First-principles data

Crystal	Symmetry	Case	Theory	Remark	Result
Zn5Hg2S6Te	R3m	under biaxial strain of +1% in the (0001) plane	LDA	-	E(ε) − E(0) 1.502 meV per atom; mean in-plane stress σ_∥ (positive = tensile) 1.096 GPa
titanium orthosilicate	I-4	under biaxial strain of -0.5% in the (110) plane	GGA-PBE	-	E(ε) − E(0) 0.332 meV per atom; mean in-plane stress σ_∥ (positive = tensile) -0.423 GPa
CaFCl	P4/nmm	under biaxial strain of -1.5% in the (001) plane	LDA	-	E(ε) − E(0) 2.322 meV per atom; mean in-plane stress σ_∥ (positive = tensile) -1.581 GPa
CdMgHF3	Cmcm	under biaxial strain of +1.5% in the (001) plane	GGA-PBEsol	-	E(ε) − E(0) 1.674 meV per atom; mean in-plane stress σ_∥ (positive = tensile) 1.547 GPa
zinc metastannate	C2/m	under biaxial strain of +0.8% in the (100) plane	rigid-ion Morse (force field)	-	E(ε) − E(0) 1.054 meV per atom; mean in-plane stress σ_∥ (positive = tensile) 1.737 GPa
SnTiBa2O6	P4/mmm	-1.2% uniaxial strain parallel to [001]	rigid-ion Morse (force field)	-	E(ε) − E(0) 1.107 meV per atom; stress along the uniaxial loading direction (positive for tension) -2.230 GPa
ordered Sn0.0625Ge0.5625Si0.375	P3m1	+0.5% uniaxial strain parallel to [0001]	GFN1-xTB (tight binding)	-	E(ε) − E(0) 0.230 meV per atom; stress along the uniaxial loading direction (positive for tension) 0.610 GPa
Cu3Au-type InPt3	-	under biaxial strain of -0.8% in the (111) plane	revPBE	doubtful: it includes the strain energy of another functional's geometry	E(ε) − E(0) 12.99 meV per atom
PtSn2S4Se2	-	isolated sheet, -1.6% in-plane biaxial strain	GGA-PBE	-	E(ε) − E(0) 5.721 meV per atom; average in-plane stress σ_2D (+ tensile, − compressive) -1.486 N/m
W4S3Se4Te	Cm	+0.8% uniaxial strain along [010]	PET-OMAD-S+D3(BJ) (machine-learned potential)	-	E(ε) − E(0) 0.689 meV per atom; stress along the uniaxial loading direction (positive for tension) 1.529 GPa
ZrGeSi4N8	R3m	under biaxial strain of +2% in the (11-20) plane	GGA-PBE	-	E(ε) − E(0) 10.33 meV per atom; mean in-plane stress σ_∥ (positive = tensile) 8.135 GPa
Cu6PtCo	P-6m2	under biaxial strain of +1.5% in the (0001) plane	MACE-MPA-0 (machine-learned potential)	-	E(ε) − E(0) 4.707 meV per atom; mean in-plane stress σ_∥ (positive = tensile) 3.876 GPa
WSnS3Se	P3m1	under biaxial strain of -1% in the (0001) plane	r²SCAN+D3(BJ)	-	E(ε) − E(0) 3.470 meV per atom; mean in-plane stress σ_∥ (positive = tensile) -2.593 GPa
Na2FBr	Pmmn	under biaxial strain of -2.4% in the (100) plane	GGA-PBE	-	E(ε) − E(0) 4.588 meV per atom; mean in-plane stress σ_∥ (positive = tensile) -1.436 GPa
3R-MoSSe	-	under biaxial strain of +2% in the (0001) plane	SevenNet-0+D3(BJ) (machine-learned potential)	-	E(ε) − E(0) 9.804 meV per atom; mean in-plane stress σ_∥ (positive = tensile) 4.218 GPa
AlGa5P4As2	P3m1	+0.8% uniaxial strain parallel to [11-20]	PET-OMat-S (machine-learned potential)	-	E(ε) − E(0) 0.476 meV per atom; stress along the uniaxial loading direction (positive for tension) 0.840 GPa
ordered In0.75Ga0.25N	P3m1	ε_biax = +1% in the (0001) plane, all other strains zero	PET-OMat-S (machine-learned potential)	-	E(ε) − E(0) 2.729 meV per atom; mean in-plane stress σ_∥ (positive = tensile) 2.862 GPa
PbBeAs2	R3m	uniaxial strain ∥ [11-20]: -3.6%, transverse dimensions constant	PET-OMAD-S (machine-learned potential)	-	E(ε) − E(0) 9.643 meV per atom; stress along the uniaxial loading direction (positive for tension) -3.792 GPa
molybdenum(VI) oxide	-	isolated sheet, -1% in-plane biaxial strain	PET-OMat-S (machine-learned potential)	-	E(ε) − E(0) 1.719 meV per atom; average in-plane stress σ_2D (+ tensile, − compressive) -1.581 N/m
hexagonal GST-225	-	under biaxial strain of -1.6% in the (0001) plane	rVV10	-	E(ε) − E(0) 3.866 meV per atom; mean in-plane stress σ_∥ (positive = tensile) -1.243 GPa
ordered Sc0.5Ga0.5N	P4/mmm	uniaxial strain ∥ [110]: +1.6%, transverse dimensions constant	optB88-vdW	-	E(ε) − E(0) 2.624 meV per atom; stress along the uniaxial loading direction (positive for tension) 5.061 GPa
SnNiCu2	Amm2	+1.2% uniaxial strain parallel to [010]	SevenNet-0 (machine-learned potential)	-	E(ε) − E(0) 0.438 meV per atom; stress along the uniaxial loading direction (positive for tension) 0.839 GPa
ordered GeS0.25Se0.75	P21	uniaxial strain ∥ [010]: +2.4%, transverse dimensions constant	rev-vdW-DF2	-	E(ε) − E(0) 1.274 meV per atom; stress along the uniaxial loading direction (positive for tension) 0.857 GPa
ordered MoSe0.5Te1.5	P3m1	+2% uniaxial strain parallel to [11-20]	LDA	-	E(ε) − E(0) 3.844 meV per atom; stress along the uniaxial loading direction (positive for tension) 2.536 GPa